First-principles data

Task: estimate the GGA-PBE result for a neutral Si vacancy (V_Si) in ordered Ge₁.₅Si₁.₅N₄ (R3, rhombohedral) (periodic cell with 28 atoms).
Answer: mean outward NN displacement Δr around the defect 0.171 Å and maximum atomic displacement in the host lattice 0.302 Å

Task: estimate the GGA-PBE result for a neutral Al vacancy in YScAlN3 (P3m1) (24-atom cell).
Answer: mean outward NN displacement Δr around the defect 0.144 Å and maximum atomic displacement in the host lattice 0.162 Å

Task: estimate the GGA-PBEsol result for a neutral O vacancy in PbSiO3 (Pm-3m) (40-atom cell).
Answer: mean outward NN displacement Δr around the defect 0.109 Å and maximum atomic displacement in the host lattice 0.109 Å

Q: What does GGA-PBE give for a neutral Zn vacancy (V_Zn) in KZnP (P6₃/mmc, hexagonal) (-1% biaxial strain in the (0001) plane, 24-atom supercell)?
A: The mean outward NN displacement Δr around the defect is 0.016 Å and the maximum atomic displacement in the host lattice is 0.110 Å.

Q: What does GGA-PBEsol give for a neutral Ba vacancy (V_Ba) in BaLaAlO₄ (I4mm, tetragonal) (periodic cell with 35 atoms)?
A: The mean outward NN displacement Δr around the defect is 0.072 Å and the maximum atomic displacement in the host lattice is 0.116 Å.

Q: What does r²SCAN give for a neutral Si vacancy (V_Si) in FeB-type hafnium monosilicide (periodic cell with 32 atoms)?
A: The mean outward NN displacement Δr around the defect is -0.021 Å and the maximum atomic displacement in the host lattice is 0.102 Å.

Task: estimate the rev-vdW-DF2 result for a neutral Sc-on-Ge antisite in Sc2Ge2Te5 (P-3m1) (36-atom cell).
Answer: mean outward NN displacement Δr around the defect -0.035 Å and maximum atomic displacement in the host lattice 0.093 Å

Task: estimate the GGA-PBEsol result for a neutral W vacancy (V_W) in WTiN₂ (P3̄m1, trigonal) (periodic cell with 36 atoms).
Answer: mean outward NN displacement Δr around the defect 0.054 Å and maximum atomic displacement in the host lattice 0.219 Å

Task: estimate the GGA-PBE result for a neutral W vacancy (V_W) in NbW₂ (I4/mmm, tetragonal) (periodic cell with 27 atoms).
Answer: mean outward NN displacement Δr around the defect -0.055 Å and maximum atomic displacement in the host lattice 0.075 Å

Q: What does GGA-PBE give for a neutral Ge-on-W antisite (site 1 of 2) in W2GeSiO8 (Pmmm) (36-atom cell)?
A: The mean outward NN displacement Δr around the defect is -0.054 Å and the maximum atomic displacement in the host lattice is 0.147 Å.

Task: estimate the r²SCAN+D3(BJ) result for a neutral Bi antisite on the Sb site (Bi_Sb) (next to 1 Se and 5 Te) in ordered BiSbSe₀.₅Te₂.₅ (P1, triclinic) (periodic cell with 30 atoms).
Answer: mean outward NN displacement Δr around the defect 0.052 Å and maximum atomic displacement in the host lattice 0.094 Å

Q: What does PBE+D3(BJ) give for a neutral Se antisite on the Te site (Se_Te) (site 3 of 4) in ordered GaTe₀.₅Se₀.₂₅S₀.₂₅ (P3m1, trigonal) (periodic cell with 48 atoms)?
A: The mean outward NN displacement Δr around the defect is -0.101 Å and the maximum atomic displacement in the host lattice is 0.102 Å.

Task: estimate the DFT-LDA result for a neutral Br vacancy (4-fold site) in CsPb2Br5 (I4/mcm) (32-atom cell).
Answer: mean outward NN displacement Δr around the defect -0.031 Å and maximum atomic displacement in the host lattice 0.064 Å

Task: estimate the GGA-PBE result for a neutral Zr vacancy (V_Zr) in ordered Hf₀.₅Zr₀.₅O₂ (P4̄m2, tetragonal) (periodic cell with 24 atoms).
Answer: mean outward NN displacement Δr around the defect 0.105 Å and maximum atomic displacement in the host lattice 0.194 Å

Task: estimate the PBE+D3(BJ) result for a neutral Sn vacancy (V_Sn) (site 1 of 3) in Sn₃S₅Se (P3m1, trigonal) (periodic cell with 36 atoms).
Answer: mean outward NN displacement Δr around the defect -0.264 Å and maximum atomic displacement in the host lattice 1.177 Å

Task: estimate the r²SCAN result for a neutral Ge antisite on the Sn site (Ge_Sn) in ordered Sn₀.₅Ge₀.₅O₂ (Pnc2, orthorhombic) (periodic cell with 24 atoms).
Answer: mean outward NN displacement Δr around the defect -0.106 Å and maximum atomic displacement in the host lattice 0.146 Å

Task: estimate the GGA-PBEsol result for a neutral Ga-on-In antisite in In2GaAs3 (I-4m2) (30-atom cell).
Answer: mean outward NN displacement Δr around the defect -0.137 Å and maximum atomic displacement in the host lattice 0.146 Å

Q: What does GGA-PBEsol give for a neutral Li vacancy (V_Li) in LiAsSe₂ (C2/m, monoclinic) (periodic cell with 32 atoms)?
A: The mean outward NN displacement Δr around the defect is 0.011 Å and the maximum atomic displacement in the host lattice is 0.070 Å.

Task: estimate the GGA-PBEsol result for a neutral O vacancy (V_O) (next to 2 Hf and 1 Ti) in ordered Hf₀.₅Zr₀.₂₅Ti₀.₂₅O₂ (Pm, monoclinic) (periodic cell with 24 atoms).
Answer: mean outward NN displacement Δr around the defect 0.007 Å and maximum atomic displacement in the host lattice 0.149 Å

Q: What does GGA-PBEsol give for a neutral Zr vacancy in ZrTiH2 (Pmmm) (32-atom cell)?
A: The mean outward NN displacement Δr around the defect is -0.214 Å and the maximum atomic displacement in the host lattice is 0.298 Å.

Task: estimate the GGA-PBEsol result for a neutral Te vacancy (V_Te) (site 4 of 4) in ordered Hg₀.₆Zn₀.₄Se₀.₂Te₀.₈ (Cm, monoclinic) (periodic cell with 30 atoms).
Answer: mean outward NN displacement Δr around the defect -0.180 Å and maximum atomic displacement in the host lattice 0.862 Å

Q: What does GGA-PBEsol give for a neutral Pd vacancy (V_Pd) in K₂PdH₄ (I4/mmm, tetragonal) (periodic cell with 35 atoms)?
A: The mean outward NN displacement Δr around the defect is 0.720 Å and the maximum atomic displacement in the host lattice is 1.611 Å.

Task: estimate the GGA-PBEsol result for a neutral Ru antisite on the Si site (Ru_Si) in FeSi-type ruthenium monosilicide (periodic cell with 32 atoms).
Answer: mean outward NN displacement Δr around the defect -0.006 Å and maximum atomic displacement in the host lattice 0.258 Å

Q: What does GGA-PBEsol give for a neutral Zr-on-Hf antisite in Hf6ZrInN8 (I4/mmm) (32-atom cell)?
A: The mean outward NN displacement Δr around the defect is 0.033 Å and the maximum atomic displacement in the host lattice is 0.033 Å.

Task: estimate the GGA-PBEsol result for a neutral Br vacancy (V_Br) in B1 rubidium bromide (periodic cell with 32 atoms).
Answer: mean outward NN displacement Δr around the defect 0.011 Å and maximum atomic displacement in the host lattice 0.011 Å

Task: estimate the r²SCAN result for a neutral Se-on-Pb antisite (next to 5 S and 1 Se) in Pb3S2Se (P-1) (36-atom cell).
Answer: mean outward NN displacement Δr around the defect 0.080 Å and maximum atomic displacement in the host lattice 0.314 Å

Task: estimate the rev-vdW-DF2 result for a neutral S vacancy (V_S) in Sr₂Pb₂O₃S (Fmm2, orthorhombic) (periodic cell with 32 atoms).
Answer: mean outward NN displacement Δr around the defect -0.189 Å and maximum atomic displacement in the host lattice 0.719 Å

Q: What does r²SCAN give for a neutral Te vacancy (3-fold site) in Sb4Se3Te3 (P-1) (30-atom cell)?
A: The mean outward NN displacement Δr around the defect is -0.180 Å and the maximum atomic displacement in the host lattice is 0.712 Å.

Q: What does GGA-PBEsol give for a neutral Si vacancy (V_Si) (site 3 of 4) in SnGe₇Si₄ (P3m1, trigonal) (periodic cell with 48 atoms)?
A: The mean outward NN displacement Δr around the defect is -0.496 Å and the maximum atomic displacement in the host lattice is 1.897 Å.

Q: What does GGA-PBEsol give for a neutral As vacancy (V_As) (next to 3 Ga and 1 In) in ordered In₀.₄Ga₀.₂Al₀.₄As (Cm, monoclinic) (periodic cell with 30 atoms)?
A: The mean outward NN displacement Δr around the defect is -0.236 Å and the maximum atomic displacement in the host lattice is 1.071 Å.

Task: estimate the GGA-PBE result for a neutral Ge antisite on the Pb site (Ge_Pb) in PbGeO₃ (lead metagermanate) (R3c, rhombohedral) (periodic cell with 30 atoms).
Answer: mean outward NN displacement Δr around the defect -0.019 Å and maximum atomic displacement in the host lattice 0.210 Å

Q: What does GGA-PBE give for a neutral Si vacancy (V_Si) (next to 3 Mo, 2 Si and 4 Ti) in TiMoSi₂ (Pmn2₁, orthorhombic) (periodic cell with 32 atoms)?
A: The mean outward NN displacement Δr around the defect is -0.019 Å and the maximum atomic displacement in the host lattice is 0.206 Å.